Calculated properties

rVV10 gives InSe3 (space group P1) (remark: without LO-TO splitting) a highest Γ-point phonon frequency of 225 cm^-1. r²SCAN+D4 predicts that the (11-20) surface of In2Al2NP3 (space group P3m1) (7.7 Å film) has a calculated bandgap of 1.5 eV. r²SCAN+D3(BJ) predicts that Ag2Cu4AsPS8 (space group Pm, monoclinic) (remark: doubtful: it includes the strain energy of another functional's geometry) has an E_f of -0.3 eV per atom. SevenNet-l3i5 (machine-learned potential) gives a (10-10) slab of CsIBr2 (cesium dibromoiodide) (space group R-3m, rhombohedral) (7.4 Å film) a surface energy γ of 0.0 J/m². r2SCAN meta-GGA gives neutral antimony on the indium site (SbIn) (site 5 of 5) in In5Ga2As3Sb4 (space group Cm, monoclinic) (42-atom cell) an average outward displacement of the defect's nearest neighbors of 0.119 Å and a maximum host-atom displacement of 0.286 Å. GGA-PBEsol gives Pb substituting for Sb (site 4 of 5) in BeSb2 (space group C2/c) (3.12% Pb) a calculated HOMO-LUMO gap of 0.000 eV. rVV10 predicts that Ge substituting for In (site 4 of 8) in In4TeSe2S (space group Pm) (1 in 16) has a substitution energy of 1.2 eV. HISS gives Nb6CoRh (space group Pm-3, cubic) a cell volume per atom of 16 Å³/atom. EAM (force field) predicts that PtAgCu2 (space group R-3m, rhombohedral) has a bulk elastic modulus of 138 GPa. r²SCAN+SOC predicts that TaNiSi(100) (space group Pnma, orthorhombic) (12.3 Å film) has a work function of 4.9 eV. r2SCAN meta-GGA gives a substitutional boron impurity at the carbon site (BC) in TiC2O6 (space group P2_1/c, monoclinic) (25% B) (remark: doubtful: it relaxed to a cell whose proportions differ from the given one's by over 8%) a net μ_spin per cell of 1 μ_B and a largest local magnetic moment (spin contribution) of 0.272 μ_B. HISS gives BaMgAg2In (space group I-4m2, tetragonal) a density of states within about 0.2 eV of the Fermi energy of 0.447 states/eV per atom. HSE06 hybrid DFT gives B5P2AsSb2 (space group Imm2, orthorhombic) (remark: doubtful: it includes the strain energy of another functional's geometry) an E_f of 0.0 eV per atom. r2SCAN meta-GGA predicts that the (110) surface of IrNi3 (space group P4/mmm) (11.0 Å film) has a density of states within about 0.2 eV of the Fermi energy of 1.295 states/eV per atom, a spin polarisation of the electronic states near the Fermi level of -47.51 % and a largest local magnetic moment (spin contribution) of 1.010 μ_B. HSEsol predicts that a substitutional lutetium impurity at the scandium site (LuSc) (next to 6 Ag, 2 Bi and 6 Sc) in Sc6Ag5Bi (space group C2/m, monoclinic) (1 in 12) has a density of states within about 0.4 eV of the Fermi energy of 0.563 states/eV per atom. GGA-PBEsol gives Y4In2O9 (space group Cm, monoclinic) (remark: doubtful: the cell and its end members may not have kept one structure) a ΔE_mix vs. C2/m Y2O3 and C2/m In2O3 of 31.67 meV atom⁻¹. r2SCAN meta-GGA predicts that an atomically thin sheet of In2PbF4 (space group I4/mmm, tetragonal) (2 layers) has an EA of 3.5 eV. HSE06 hybrid DFT predicts that Sc6As2SeS (space group Pm, monoclinic) has a calculated bandgap of 0.0 eV. r2SCAN meta-GGA gives SrCuMnSe3(110) (space group Cmcm, orthorhombic) (7.5 Å film) a surface energy γ of 0.4 J/m². r2SCAN meta-GGA gives the (10-10) surface of Ca3PdIn3Sn2 (space group P-62m) (6.5 Å film) a density of states within about 0.2 eV of the Fermi energy of 0.817 states/eV per atom. GGA-PBEsol gives Hf2AgCu (space group P4mm, tetragonal) an elastic stiffness constant C13 of 114.2 GPa, an elastic stiffness constant C33 of 181.2 GPa, an elastic stiffness constant C44 of 79.38 GPa, a νH of 0.309, a speed of sound (longitudinal, polycrystalline) of 4.144 km s⁻¹ and an isotropic aggregate VS of 2.178 km s⁻¹. r²SCAN+rVV10 gives a (010) slab of lithium azide (LiN3) (space group C2/m, monoclinic) (9.9 Å film) an ionisation energy of 6.1 eV. BLYP predicts that the (100) surface of Rh2Pd (space group I4/mmm) (5.4 Å film) (remark: doubtful: it includes the strain energy of another functional's geometry) has a surface energy γ of 1.4 J/m². vdW-DF-C09 gives an atomically thin sheet of Hf4PtS10 (space group C2/m, monoclinic) (2 layers) a harmonic mean of the directional hole effective masses of 0.446 m_0.